First-principles data

HSE06 on r2SCAN+rVV10 geometries predicts that a free-standing (101) film of 8 cation layers cut from polar orthorhombic (Pca21) HfO2 (polar axis c, with 2 × (F⁻ added on the positive face and O replaced by F on the negative face) per 36 Å² cell) (remark: not checked against measurements) has an energy of the crystal that it was cut from relative to the bulk monoclinic (P21/c) phase of 72.4 meV per cation.
DFT-HSE06 gives Zr incorporated on the Y sublattice ($\mathrm{Zr_{Y}}$) in bixbyite yttrium sesquioxide (minimum-energy configuration at every charge state) (remark: its two charges lie on unlike sites or axes; not checked against measurements) a transition level above valence band (+1/0) of 5.14 eV, a pressure coefficient of the transition level's height above the valence band (+1/0) of 15 meV/GPa and a pressure coefficient of the transition level's depth below the conduction band (+1/0) of 14 meV/GPa.
harmonic transition-state theory on RPBE//rev-vdW-DF2 gives the reaction Mo(NH3)(CO)* → Mo(NH3)* + CO* on Mo/N-terminated β-Mo2N(001) a log10 of the forward rate constant in s⁻¹ (200 °C) of 7.6, a log10 of the forward rate constant in s⁻¹ (300 °C) of 8.6, a log10 of the forward rate constant in s⁻¹ (400 °C) of 9.2 and a log10 of the backward rate constant in s⁻¹ (300 °C, per site at unit coverages) of 9.8.
transition-state theory on optB88-vdW//r2SCAN+rVV10 predicts that the reaction C3H7Cl2OSi* + H* → C3H8Cl2OSi at a full inhibitor layer of trichloro(propyl)silane (bound by Si(nPr)Cl3 + H* → SiC3H7Cl2* + HCl; 2.7 per nm²) on amorphous Al$_{2}$O$_{3}$ with 7.2 OH/nm² (1.11 nm² periodic slab model) (remark: r2SCAN+rVV10 missed its lab check on layers' densities and losses; one patch of a glass that a learned potential made; the slab has a lower form) has a Arrhenius activation energy of the forward reaction (250 °C) of 0.58 eV, a log10 of the rate constant of the forward reaction in s⁻¹ (250 °C) of 6.9, a log10 of the reverse rate constant in s⁻¹ (250 °C) of 12.7, a Arrhenius activation energy of desorption of the gaseous product (250 °C) of 1.12 eV and a log10 of the rate constant of desorption of the gaseous product in s⁻¹ (250 °C) of 7.7.
HSE06-D3(BJ)//r2SCAN+rVV10 gives the reaction SiHCl(g) → SiHCl* (addition to dangling bonds; the Si atom bridges the two sites) at the two atoms of one dimer (bare Si and bare Si) on otherwise H-covered Si(001)-2×1 (2.36 nm² cell) (remark: not checked against measurements; one of the step's bonds has already formed) an adsorption energy before reaction (negative if bound) of -2.20 eV.
ωB97X-D3(BJ) gives gaseous GaHFCl⁻ (doublet, anion of: chlorofluorohydridogallium) a harmonic wavenumber (mode 1 of 6 in ascending order) of 152 cm-1, a harmonic wavenumber (mode 2 of 6 in ascending order) of 303 cm-1, a harmonic wavenumber (mode 3 of 6 in ascending order) of 537 cm-1, a harmonic wavenumber (mode 4 of 6 in ascending order) of 541 cm-1, a harmonic wavenumber (mode 5 of 6 in ascending order) of 566 cm-1 and a harmonic wavenumber (mode 6 of 6 in ascending order) of 1709 cm-1.
rev-vdW-DF2 predicts that SiHCl$_{2}$_ad → SiHCl_ad + Cl_ad on TiSi$_{2}$(021) (C49 phase, Si termination, axes b > c > a) (remark: this method missed its lab check) has an activation barrier from the adsorbed reactant of 0.58 eV.
ωB97M-V//ωB97X-D3(BJ) predicts that gaseous ClF2 (name: chlorine difluoride) has a Cl 3p share of the extra electron's orbital in the relaxed anion of 62 %, a F 2p share of the extra electron's orbital in the relaxed anion of 38 % and a root-mean-square radius of the extra electron's orbital in the relaxed anion of 1.5 Å.
HSE06 ΔSCF on r2SCAN geometries predicts that an O atom (neighbours Ga at 1.92 Å (which has 5 O), Zn at 1.95 Å (4 O), Zn at 2.02 Å (4 O), Zn at 2.15 Å (5 O)) in amorphous gallium zinc oxide with an atomic Ga:Zn ratio of 1:5 (pristine, quenched model 1) (remark: not checked against measurements; a learned potential made the glass) has a core-level O 1s binding-energy shift (relative to its element's mean in the defect-free film) of 0.13 eV.
LAK on r2SCAN geometries predicts that an In atom (bonded to 5 O; 3.81 Å from the defect) at an O vacancy (charge +2; the missing O was bonded to 2 Ga and 1 Zn; nearest metals Zn at 2.2 Å, Ga at 2.3 Å, Ga at 2.3 Å, Ga at 3.0 Å and Ga at 3.2 Å) in amorphous In-Ga-Zn oxide (In:Ga:Zn = 1:2:1) (remark: such values missed their lab check, which had only other elements; a learned potential made the glass; the sign means little, as η is near 1) has a quadrupole coupling C_Q of ¹¹⁵In of -264 MHz.
r2SCAN-D4//ωB97X-D3(BJ) predicts that the gas-phase ion-pair formation e⁻ + InMe3(NMe3) → InMe3⁻ + NMe3⁺ + e⁻ (remark: not checked against measurements) has a thermochemical threshold energy at 0 K of 7.94 eV.
HSE06 on r2SCAN+rVV10 geometries predicts that calcium- and tantalum-codoped wurtzite GaN, with 8.33% and 4.17% of cation sites occupied, respectively (cell relaxed to zero stress, single Ga$_{42}$Ca$_{4}$Ta$_{2}$N$_{48}$ SQS, lowest-energy polarization inversion path found with no imposed uniformity, 48 f.u.) (remark: not checked against measurements) has a switching barrier of 88.7 meV per formula unit.
r2SCAN+rVV10 gives h-BN-like GaN with 41.7% Sc substitution on the cation sublattice, layers constrained to be planar (lattice-matched in plane to wurtzite (0001), biaxially strained by -1%, one SQS supercell (Ga$_{28}$Sc$_{20}$N$_{48}$)) an effective coordination number of Ga of 3.1, a mean bond length of Ga of 1.860 Å, an effective coordination number of Sc of 3.9, a mean bond length of Sc of 2.032 Å, an effective coordination number of N of 3.2 and a mean bond length of N of 1.916 Å.
r2SCAN+rVV10//rev-vdW-DF2 predicts that Cl–H bond cleavage in adsorbed HCl on Rh(111), leaving Cl* and H* (remark: the same calculation in rev-vdW-DF2 missed its lab check; no saddle was found on the path; the slab's lower magnetic state isn't used) has an energy of the proposed path's top above the adsorbed reactant of 0.00 eV and an energy of the proposed path's top relative to the gas-phase reactant of -0.44 eV.
PBE0-D3(BJ)/SMD//B3LYP-D4 with 12 explicit outer waters gives the aqueous-phase deprotonation [Co(NH$_{3}$)$_{3}$(H$_{2}$O)$_{3}$]³⁺ → [Co(NH$_{3}$)$_{3}$(OH)(H$_{2}$O)$_{2}$]²⁺ + H⁺ (remark: the same calculation in ωB97M-V/SMD missed its lab check; the method's mean absolute error on like measurements is 2.2 log units; a species may have a lower form) a pKa at 25 °C of 2.8.
optB88-vdW//rev-vdW-DF2 gives cyclo[CCCH(O)CHCHCH]* on Mo(321) (remark: the same calculation in rev-vdW-DF2 missed its lab check) a formation energy (against H2O(g), CH4(g) and H2(g)) of 4.34 eV.